r2SCAN run on ordered Cd0.5Hg1.5PbS1.5Se1.5 in #157 (remark: doubtful: it includes the strain energy of another functional's geometry) finished: ΔE_mix vs. P3m1 CdHgSSe and P3m1 PbHgSSe = 5.572 meV atom⁻¹